{"formula": "titanium iridium germanide TiIrGe", "sg": "P6_3/mmc", "xc": "DFT-PBEsol", "N(E) within ~0.4 eV of EF [states/eV per atom]": 0.617}
{"formula": "D03 Fe3Ga", "sg": "Fm-3m", "case": "Pb substituting for Ga, 1 in 8", "xc": "DFT (r2SCAN)", "N(E) within ~0.4 eV of EF [states/eV per atom]": 0.754, "degree of spin polarisation around EF [%]": -55.97, "max. atomic spin moment ms [μ_B]": 2.753}
{"formula": "Ga2B5N6As", "sg": "Cm", "case": "neutral vacancy on the N sublattice (VN) (site 4 of 6), 42-atom simulation cell", "xc": "DFT-PBEsol", "N(E) within ~0.4 eV of EF [states/eV per atom]": 0.105}
{"formula": "cubic ZrAl3", "case": "Ta substituting for Zr (TaZr), substitution level 1/8", "xc": "DFT (r2SCAN)", "N(E) within ~0.4 eV of EF [states/eV per atom]": 0.425}
{"formula": "copper tin oxide Cu6SnO8", "sg": "Fm-3m", "case": "neutral vacancy on the Cu sublattice (VCu), 30-atom simulation cell", "xc": "DFT-PBEsol", "N(E) within ~0.4 eV of EF [states/eV per atom]": 0.428}
{"formula": "Ca-Mg-In compound CaMgIn", "sg": "P31m", "case": "neutral vacancy on the In sublattice (VIn) (next to 3 Ca and 6 Mg), 27-atom simulation cell", "xc": "hybrid DFT (HSE06)", "N(E) within ~0.4 eV of EF [states/eV per atom]": 0.449}
{"formula": "Co-Zn compound Co3Zn", "sg": "P4/mmm", "xc": "DFT (r2SCAN)", "N(E) within ~0.4 eV of EF [states/eV per atom]": 0.598, "degree of spin polarisation around EF [%]": -55.85, "max. atomic spin moment ms [μ_B]": 1.929}
{"formula": "W-Co-Cu-Al compound W4CoCuAl10", "sg": "Pmmm", "case": "Ge substituting for Al (GeAl) (next to 6 Al, 1 Co, 1 Cu and 4 W), Ge doping level: 10%", "xc": "hybrid DFT (HSE06)", "N(E) within ~0.4 eV of EF [states/eV per atom]": 0.196, "degree of spin polarisation around EF [%]": -8.54, "total magnetization of the cell [μ_B]": 1.897, "max. atomic spin moment ms [μ_B]": 1.880}
{"formula": "yttrium manganese germanide YMnGe", "sg": "Pnma", "xc": "MS1", "N(E) within ~0.4 eV of EF [states/eV per atom]": 0.658, "max. atomic spin moment ms [μ_B]": 3.560}
{"formula": "Zr-Ru-Ga compound Zr2RuGa8", "sg": "P4/mmm", "case": "neutral vacancy on the Ru sublattice (VRu), 44-atom simulation cell", "xc": "DFT (LDA)", "N(E) within ~0.4 eV of EF [states/eV per atom]": 0.388}
{"formula": "YPo", "sg": "Fm-3m", "xc": "DFT-PBEsol", "N(E) within ~0.4 eV of EF [states/eV per atom]": 0.628}
{"formula": "LaIr3Zn2", "sg": "P6/mmm", "case": "neutral B interstitial, 36-atom cell", "xc": "vdW-DF-C09", "N(E) within ~0.4 eV of EF [states/eV per atom]": 0.696}
{"formula": "lanthanum palladium gold arsenide La2Pd3AuAs4", "sg": "P-4m2", "case": "neutral vacancy on the As sublattice (VAs) (site 3 of 3), 30-atom simulation cell", "xc": "DFT-PBEsol", "N(E) within ~0.4 eV of EF [states/eV per atom]": 0.414}
{"formula": "Hf-Ti-In compound Hf3Ti3In2", "sg": "Pmm2", "xc": "MS-PBEl", "N(E) within ~0.4 eV of EF [states/eV per atom]": 0.948}
{"formula": "In2SnGeTe4", "sg": "P2/m", "case": "Bi substituting for Te (BiTe) (next to 2 Ge, 3 In and 1 Sn), Bi doping level: 12.5%", "xc": "rev-vdW-DF2", "N(E) within ~0.4 eV of EF [states/eV per atom]": 0.459}
{"formula": "Ti-Nb compound TiNb", "sg": "I4/mmm", "case": "neutral Ti on the Nb site (TiNb) (site 2 of 2), 32-atom simulation cell", "xc": "MS-PBEl", "N(E) within ~0.4 eV of EF [states/eV per atom]": 1.581}